At the RPBE level, Al diffusion along the (101̄2)[12̄10] symmetric tilt grain boundary in hcp Ru (remark: the same calculation in r2SCAN missed its lab check) shows a migration barrier of the Al_Ru–V_Ru complex in the [12̄10] direction of 2.03 eV, a migration barrier of the Al_Ru–V_Ru complex in the [101̄1̄] direction of 2.41 eV and an Al interstitial(cy) migration barrier along [12̄10] of 0.57 eV.